crystal & case & functional & remark & result \\
\hline
bare W(110) & reaction [C6H5N]H* + Al(iBu)3 → [C6H5N]Al(iBu)2* + isobutane (Al(iBu)3 = triisobutylaluminium) at a full inhibitor layer of aniline (bound by aniline → C6H6N* + ½ H2; 2.7 per nm²), 1.48 nm² cell, gas at 10 Pa & transition-state theory on optB88-vdW//r²SCAN+rVV10 & not checked against measurements; with estimated vibrations & log10 of the net rate per site in s⁻¹ at 150 °C, ignoring competing reactions -0.7; log10 of the net rate per site in s⁻¹ at 250 °C, ignoring competing reactions 1.1; log10 of the net rate per site in s⁻¹ at 350 °C, ignoring competing reactions 0.4 \\
amorphous HfO2 with 6.7×10¹⁴ OH/cm² & H2O adsorbed on a full inhibitor layer of isopropanol (bound by iPrOH + OH* → C3H7O* + H2O; 5.0 per nm²), in-plane cell area 1.19 nm² & optB88-vdW//r²SCAN+rVV10 & r2SCAN+rVV10 missed its lab check on layers' densities and losses; one patch of a glass that a learned potential made & molecular adsorption energy, E(surface + molecule) − E(surface) − E(molecule) -0.84 eV \\
clean (100) surface of TiN & reaction TiBr4 → TiBr3* + Br* at a full inhibitor layer of aniline (bound by aniline → C6H6N* + ½ H2; 4.5 per nm²), less one molecule per cell,, in-plane cell area 1.78 nm² & r²SCAN+rVV10 & not checked against measurements; from a constrained structure, not a true saddle; the top may be a constrained point on the way into the layer & E_TS − E(separated reactants) -0.20 eV; shift of the transition-state energy by the inhibitor, inhibited less uninhibited surface, each at its best site 3.17 eV \\
bare Cu(111) & reaction C4H9S* + H2 → Et2S + H* at a full inhibitor layer of diethyl sulfide (bound by Et2S → C4H9S* + ½ H2; 2.7 per nm²), 1.48 nm² cell & optB88-vdW//r²SCAN+rVV10 & r2SCAN+rVV10 missed its lab check on layers' densities and losses & E_TS − E(separated reactants) 0.75 eV; highest barrier measured from an on-path minimum 0.72 eV; adsorbed-product state energy with respect to the isolated reactants -0.87 eV \\